{"compound": "tetragonal perovskite SrZrO3", "method": "r2SCAN meta-GGA", "average ε∞": 4.245, "mean long-wavelength refractive index": 2.060, "linear birefringence (e-ray index minus o-ray index)": 0.026}
{"compound": "NaCd2InSe2S2", "space_group": "#42", "method": "HLE16", "average ε∞": 4.287, "mean long-wavelength refractive index": 2.070}
{"compound": "ordered Mg0.2Cd0.4Zn0.4Se", "space_group": "#160", "method": "GGA-PBEsol", "remark": "doubtful", "average ε∞": 6.957, "direction-averaged lattice contribution to the thermal conductivity at 300 K [W/m-K]": 4.548, "phonon thermal conductivity perpendicular to the c-axis at 300 K [W/m-K]": 5.263, "lattice thermal conductivity κL along c at 300 K [W/m-K]": 3.117, "average lattice thermal conductivity of the isotopically pure crystal at 300 K [W/m-K]": 4.675, "mean long-wavelength refractive index": 2.638}
{"compound": "LiTa2NbO8", "space_group": "#5", "method": "r2SCAN meta-GGA", "average ε∞": 4.865, "mean long-wavelength refractive index": 2.206}
{"compound": "ordered In0.8Al0.2P", "space_group": "#44", "method": "GGA-PBEsol", "remark": "doubtful", "average ε∞": 10.52, "mean long-wavelength refractive index": 3.244}
{"compound": "K2Li2ZrSe4", "space_group": "C2/m", "method": "GGA-PBEsol", "remark": "doubtful", "average ε∞": 6.687, "mean long-wavelength refractive index": 2.586}
{"compound": "Sr2LaNbO6", "space_group": "C2/m", "method": "EV93", "average ε∞": 4.491, "mean long-wavelength refractive index": 2.119}
{"compound": "ordered Ga0.75Al0.25P0.25As0.75", "space_group": "#25", "system": "-1.5% uniaxial strain parallel to [010]", "method": "GGA-PBEsol", "remark": "doubtful", "average ε∞": 11.79, "mean long-wavelength refractive index": 3.433}
{"compound": "CsBiSeS", "space_group": "#8", "method": "r2SCAN meta-GGA", "average ε∞": 7.470, "mean long-wavelength refractive index": 2.733}
{"compound": "BAl2PAs2", "space_group": "#119", "method": "GGA-PBEsol", "remark": "doubtful", "average ε∞": 10.36, "direction-averaged lattice contribution to the thermal conductivity at 300 K [W/m-K]": 44.15, "phonon thermal conductivity perpendicular to the c-axis at 300 K [W/m-K]": 51.38, "average lattice thermal conductivity of the isotopically pure crystal at 300 K [W/m-K]": 44.78, "mean long-wavelength refractive index": 3.218}
{"compound": "Si3GeO8", "space_group": "Cc", "method": "r2SCAN meta-GGA", "average ε∞": 2.624, "mean long-wavelength refractive index": 1.620}
{"compound": "MgTlF3", "space_group": "Pm-3m", "method": "r2SCAN meta-GGA", "average ε∞": 3.060, "mean long-wavelength refractive index": 1.749, "linear birefringence (e-ray index minus o-ray index)": 0.000}
{"compound": "TaPtAl", "space_group": "F-43m", "method": "GGA-PBEsol", "remark": "doubtful", "average ε∞": 23.33, "mean long-wavelength refractive index": 4.830}
{"compound": "Ca4SbTe2Cl", "space_group": "#139", "method": "GGA-PBEsol", "remark": "doubtful", "average ε∞": 7.114, "mean long-wavelength refractive index": 2.667}
{"compound": "K2AuCuTe2", "space_group": "C2/m", "method": "r²SCAN+D4", "average ε∞": 5.290, "mean long-wavelength refractive index": 2.300}
{"compound": "CaHfO3", "space_group": "R-3", "method": "r²SCAN+D3(BJ)-ATM", "average ε∞": 3.694, "mean long-wavelength refractive index": 1.922, "linear birefringence (e-ray index minus o-ray index)": -0.106}
{"compound": "Ba4CaTe5", "space_group": "I4/mmm", "method": "r²SCAN+D4", "average ε∞": 5.431, "mean long-wavelength refractive index": 2.330}
{"compound": "CaPb3Ga4O10", "space_group": "#1", "method": "r2SCAN meta-GGA", "average ε∞": 4.987, "mean long-wavelength refractive index": 2.233}
{"compound": "MgCdHgSe3", "space_group": "#8", "method": "GGA-PBEsol", "remark": "doubtful", "average ε∞": 8.395, "mean long-wavelength refractive index": 2.897}
{"compound": "AuInTe2", "space_group": "#1", "system": "(001)-plane biaxial strain: +1.6%, cell clamped out of plane", "method": "r2SCAN meta-GGA", "remark": "doubtful", "average ε∞": 9.411, "mean long-wavelength refractive index": 3.068, "lab value": "AuInTe2 (amorphous): refractive index = 3.8 (film, at 650 nm)"}
{"compound": "ordered Mg0.5Hg0.25Zn0.25Te0.5S0.5", "space_group": "#42", "method": "GGA-PBEsol", "remark": "doubtful", "average ε∞": 7.267, "mean long-wavelength refractive index": 2.696}
{"compound": "ordered Cs3Au2Br0.5Cl0.5", "space_group": "#139", "method": "r²SCAN+D3(BJ)", "average ε∞": 4.256, "mean long-wavelength refractive index": 2.063, "linear birefringence (e-ray index minus o-ray index)": -0.095}
{"compound": "ordered Sn0.25Ge0.75S2", "space_group": "#1", "method": "r2SCAN meta-GGA", "average ε∞": 5.415, "mean long-wavelength refractive index": 2.327}
{"compound": "Na2Al2PoTe3", "space_group": "#42", "method": "r2SCAN meta-GGA", "average ε∞": 6.806, "mean long-wavelength refractive index": 2.609}
{"compound": "YInSe3", "space_group": "#11", "method": "SOGGA", "remark": "doubtful", "average ε∞": 7.319, "mean long-wavelength refractive index": 2.705}
{"compound": "CaPo", "space_group": "Fm-3m", "method": "GGA-PBEsol", "remark": "doubtful", "average ε∞": 8.002, "mean long-wavelength refractive index": 2.829}
{"compound": "ordered Ba2MgSb1.5As0.5", "space_group": "#8", "method": "r²SCAN+D4", "remark": "doubtful", "average ε∞": 8.541, "mean long-wavelength refractive index": 2.923}
{"compound": "Fr2ScInI6", "space_group": "Fm-3m", "method": "GGA-PBEsol", "average ε∞": 5.073, "mean long-wavelength refractive index": 2.252, "linear birefringence (e-ray index minus o-ray index)": 0.000}
{"compound": "SrLaYF8", "space_group": "C2", "method": "GGA-PBEsol", "average ε∞": 2.612, "mean long-wavelength refractive index": 1.616}
{"compound": "Na3TaSe3S", "space_group": "#8", "method": "r2SCAN meta-GGA", "average ε∞": 3.529, "mean long-wavelength refractive index": 1.879}
{"compound": "Na2TlInF6", "space_group": "#146", "system": "sheared by +4.5% between the [0001] and [11-20] axes", "method": "r²SCAN+D4", "average ε∞": 2.358, "mean long-wavelength refractive index": 1.536}
{"compound": "MgSbAs", "space_group": "#33", "method": "r2SCAN meta-GGA", "remark": "doubtful", "average ε∞": 9.002, "mean long-wavelength refractive index": 3.000}